Calculated properties

rhombohedral NiCoTiSi3 (R3m) (+1% isotropic strain within the (0001) plane) was studied in revPBE, where its computed band gap equals 0.00 eV.
Within PBE, trigonal NiCoTiSi6 (P3m1) (ε_[11-20] = -1%, uniaxial) is found to have a volume per atom of 14.2 Å3/atom.
Within rVV10, Zr2Rh4AlAs (R-3m) (on the lattice of Zr2Rh4AlSb) is found to have a computed band gap of 0.00 eV.
Pb2HfZrO6 (Fm-3m) was studied in PBE, where its CBM effective mass equals 0.26 m_0.